DFT results

crystal, symmetry, system, theory, remark, result
ferroelectric orthorhombic HfO₂, -, "nearest-neighbor C_O–Si_Hf pair, charge -1, spin 1/2, on the O site with 4 Hf at a mean 2.18 Å, about C1 symmetry, nucleus: O with 1 Si at 1.69 Å and 2 Hf at 2.07 to 2.24 Å, 2.64 Å from the atom with the most spin", PBEsol on HSE06 geometries, this charge is never the stable one; the electron may be partly the host's own, isotropic ¹⁷O hyperfine coupling a -10.5 MHz; axial ¹⁷O hyperfine coupling b (A∥ = a + 2b) -5.66 MHz; quadrupole coupling eQVzz/h of ¹⁷O 3.02 MHz; net spin on the atom (in its Voronoi cell) 0.037 electrons
sapphire (Al₂O₃), -, "nearest-neighbor Ca_Al–Hf_Al pair, charge -1, spin 1/2, about C3 symmetry, nucleus: O with 3 Al at 1.83 to 1.97 Å and 1 Hf at 2.06 Å, 2.06 Å from the atom with the most spin, mean of 3 alike", HSE06, -, isotropic ¹⁷O hyperfine coupling a 1.53 MHz; axial ¹⁷O hyperfine coupling b (A∥ = a + 2b) -2.96 MHz; quadrupole coupling eQVzz/h of ¹⁷O 2.62 MHz; field-gradient asymmetry η 0.88; net spin on the atom (in its Voronoi cell) 0.042 electrons; net p spin on the atom (in its PAW sphere) 0.006 electrons
monoclinic ZrO2, P21/c, "Sc on Zr's site next to Sc on Zr's site, charge -1, spin 1/2, about C1 symmetry, nucleus: O with 2 Zr at 2.02 to 2.05 Å and 1 Sc at 2.15 Å, 2.76 Å from the atom with the most spin", r2SCAN on HSE06 geometries, this charge is never the stable one; in a test radical the isotropic part was over 25% off the all-electron value, isotropic ¹⁷O hyperfine coupling a -4.92 MHz; axial ¹⁷O hyperfine coupling b (A∥ = a + 2b) -5.67 MHz